Simulation summary

[r2SCAN meta-GGA] scandium antimonide ScSb (space group #194), neutral Ar at an interstitial site, 32-atom cell: average DOS within approximately ±0.4 eV of the Fermi level = 0.199 states/eV per atom
[N12] manganese gallium germanide MnGaGe (space group #129), Zn-for-Ge substitution, 1 in 8: average DOS within approximately ±0.4 eV of the Fermi level = 0.521 states/eV per atom, degree of spin polarisation around E_F = -31.77 %, total magnetic moment per cell = 14.6 Bohr magnetons, largest single-site spin moment (m_max) = 1.886 Bohr magnetons
[DFT (PBEsol)] Ni-Cu compound Ni5Cu6 (space group #12): average DOS within approximately ±0.4 eV of the Fermi level = 1.228 states/eV per atom
[evGW0@r2SCAN] strontium tungsten oxide SrWO4 (space group #15), Au-for-W substitution, 1 in 4: theoretical electronic gap between occupied and empty levels = 1.903 eV
[r2SCAN meta-GGA] Ti-Ag-Al compound TiAgAl2 (space group #99), (1 1 0) slab, 4.2 Å film: average DOS within approximately ±0.2 eV of the Fermi level = 0.911 states/eV per atom
[WC] hafnium tantalum carbide HfTa4C5 (space group #87), S-for-C substitution (next to 2 Hf and 4 Ta), 1 in 15: average DOS within approximately ±0.4 eV of the Fermi level = 0.321 states/eV per atom
[r2SCAN meta-GGA] V2Sc2As3PO16 (space group #8): net magnetization = 0.17 Bohr magnetons per atom
[r2SCAN meta-GGA] LaAg3Zn2 (space group P6/mmm), neutral Zn vacancy, 36-atom cell: average DOS within approximately ±0.4 eV of the Fermi level = 0.560 states/eV per atom
[PBEsol+DMFT] cobalt tin fluoride CoSnF6 (space group #148), Fe-for-Co substitution, 1 in 4: largest long-lived d-shell local moment in the paramagnetic state = 3.908 Bohr magnetons, instantaneous d-shell moment (maximum over sites) = 3.920 Bohr magnetons
[DFT (PBEsol)] zirconium aluminum oxide Zr3Al2O (space group #213), (0 0 1) slab, 5.5 Å film: VBM depth below vacuum = 3.49 eV
[BEEF-vdW] Co-Ni-Al compound CoNi5Al9 (space group #146): ΔH_f = -0.57 eV per atom
[r2SCAN meta-GGA] V3Mn2Fe (space group P4/mmm), Cr substituting for Mn, 1 in 8 (remark: doubtful): degree of spin polarisation around E_F = 12.48 %, total magnetic moment per cell = 4.569 Bohr magnetons, largest single-site spin moment (m_max) = 2.851 Bohr magnetons